Simulation summary

Formula; Case; Method; Remark; Anisotropic component (A∥ − A_iso)/2 of the ⁹¹Zr hyperfine tensor [MHz]
monoclinic zirconia; N_O-Al_Zr, charge -1, spin 1/2, on the O site with 3 Zr at a mean 2.09 Å, about C1 symmetry, nucleus: Zr with 6 O at 2.04 to 2.29 Å and 1 N at 2.20 Å, 2.2 Å from the atom with the most spin; PBEsol on HSE06 geometries; "this charge is never the stable one; the isotropic part lacks core polarization"; -1.17